We ran r²SCAN on Ga_As near the interface of Al<sub>2</sub>O<sub>3</sub>-capped, cation-terminated In<sub>0.5</sub>Ga<sub>0.5</sub>As(001) (site 8.0 Å inside In<sub>0.5</sub>Ga<sub>0.5</sub>As from interface 1, where the upper (001) face of In<sub>0.5</sub>Ga<sub>0.5</sub>As, terminated by cations, meets Al<sub>2</sub>O<sub>3</sub>, with 2 Ga and 2 In nearest neighbours) (remark: one site in one model; shallow levels aren't counted) and found that its stable charge across the gap of In0.5Ga0.5As is 0.00 e.